Computed values

We ran r2SCAN meta-GGA on ScRh2Zn in #123 and found that its field gradient Vzz (Sc) is -0.03 ×10²¹ V/m², its field gradient Vzz (Zn) is -0.54 ×10²¹ V/m², its field gradient's asymmetry (Zn) is 0.00, its quadrupole coupling size (Zn) is 1.58 MHz and its highest NQR line (Zn) is 0.475 MHz.
We ran r2SCAN+rVV10 on Ra2MgSb2 in #72 and found that its field gradient Vzz (Ra) is -8.00 ×10²¹ V/m², its field gradient's asymmetry (Ra) is 0.04, its field gradient Vzz (Mg) is -0.156 ×10²¹ V/m², its field gradient's asymmetry (Mg) is 0.51, its quadrupole coupling size (Mg) is 0.748 MHz and its highest NQR line (Mg) is 0.214 MHz.
When C13H12F3IN2 in #2 is calculated with r2SCAN+rVV10, the field gradient Vzz (I) is 124 ×10²¹ V/m², the field gradient's asymmetry (I) is 0.10, the quadrupole coupling size (I) is 2069 MHz and the highest NQR line (I) is 620 MHz.
When KNaY2F8 in #47 is calculated with r2SCAN meta-GGA, the field gradient Vzz (K) is -2.28 ×10²¹ V/m², the field gradient's asymmetry (K) is 0.03, the quadrupole coupling size (K) is 3.33 MHz, the highest NQR line (K) is 1.66 MHz, the field gradient Vzz (Na) is -0.67 ×10²¹ V/m² and the field gradient's asymmetry (Na) is 0.10.
We ran r2SCAN meta-GGA on CaY2Sc in #160 and found that its field gradient Vzz (Ca) is -3.38 ×10²¹ V/m², its field gradient's asymmetry (Ca) is 0.00, its quadrupole coupling size (Ca) is 3.34 MHz, its highest NQR line (Ca) is 0.715 MHz, its field gradient Vzz (Sc) is 0.52 ×10²¹ V/m² and its field gradient's asymmetry (Sc) is 0.00.
When Y3RuSn2 in Pnma is calculated with r2SCAN meta-GGA, the field gradient Vzz (Ru) is 13.8 ×10²¹ V/m², the field gradient's asymmetry (Ru) is 0.34, the quadrupole coupling size (Ru) is 154 MHz and the highest NQR line (Ru) is 45.1 MHz.
When La2Pt8B in #38 is calculated with r2SCAN meta-GGA, the field gradient Vzz (La) is -5.04 ×10²¹ V/m², the field gradient's asymmetry (La) is 0.92, the quadrupole coupling size (La) is 25.1 MHz, the highest NQR line (La) is 4.89 MHz, the field gradient Vzz (B) is 1.24 ×10²¹ V/m² and the field gradient's asymmetry (B) is 0.48.
We ran r2SCAN meta-GGA on La2Co5Zn12 in R-3m and found that its field gradient Vzz (La) is -1.53 ×10²¹ V/m², its field gradient's asymmetry (La) is 0.00, its quadrupole coupling size (La) is 7.62 MHz and its highest NQR line (La) is 1.63 MHz.
When Co3Ni12Ga in #123 is calculated with r2SCAN meta-GGA, the field gradient Vzz (Ga) is -0.11 ×10²¹ V/m², the field gradient's asymmetry (Ga) is 0.00, the quadrupole coupling size (Ga) is 0.435 MHz and the highest NQR line (Ga) is 0.217 MHz.
We ran r2SCAN+rVV10 on Bi3Sb in #160 and found that its field gradient Vzz (Sb) is -6.30 ×10²¹ V/m², its field gradient's asymmetry (Sb) is 0.00, its quadrupole coupling size (Sb) is 82.8 MHz and its highest NQR line (Sb) is 24.8 MHz.
When LaY2MgC in #123 is calculated with r2SCAN meta-GGA, the field gradient Vzz (Mg) is -1.01 ×10²¹ V/m², the field gradient's asymmetry (Mg) is 0.00, the quadrupole coupling size (Mg) is 4.88 MHz, the highest NQR line (Mg) is 1.46 MHz, the field gradient Vzz (C) is -0.07 ×10²¹ V/m² and the field gradient's asymmetry (C) is 0.00.
When Ti5Ir6Zn in #71 is calculated with r2SCAN meta-GGA, the field gradient Vzz (Zn) is -0.70 ×10²¹ V/m², the field gradient's asymmetry (Zn) is 0.46, the quadrupole coupling size (Zn) is 2.06 MHz and the highest NQR line (Zn) is 0.594 MHz.
We ran r2SCAN meta-GGA on Sc4AsSe3 in I4/mmm and found that its field gradient Vzz (As) is -3.80 ×10²¹ V/m², its field gradient's asymmetry (As) is 0.00, its quadrupole coupling size (As) is 28.6 MHz and its highest NQR line (As) is 14.3 MHz.
We ran r2SCAN+U on CuRuO3F in #2 and found that its field gradient Vzz (Cu) is -13.5 ×10²¹ V/m², its field gradient's asymmetry (Cu) is 0.16, its quadrupole coupling size (Cu) is 71.7 MHz, its highest NQR line (Cu) is 36.0 MHz, its field gradient Vzz (Ru) is -5.67 ×10²¹ V/m² and its field gradient's asymmetry (Ru) is 0.95.
We ran r2SCAN+rVV10 on C10H10O4S2 in P-1 and found that its field gradient Vzz (S) is -24.4 ×10²¹ V/m², its field gradient's asymmetry (S) is 0.74, its quadrupole coupling size (S) is 40.9 MHz and its highest NQR line (S) is 22.2 MHz.
We ran r2SCAN meta-GGA on CaMg2Zn in #63 and found that its field gradient Vzz (Ca) is -0.94 ×10²¹ V/m², its field gradient's asymmetry (Ca) is 0.92, its quadrupole coupling size (Ca) is 0.927 MHz, its highest NQR line (Ca) is 0.180 MHz, its field gradient Vzz (Zn) is 3.94 ×10²¹ V/m² and its field gradient's asymmetry (Zn) is 0.46.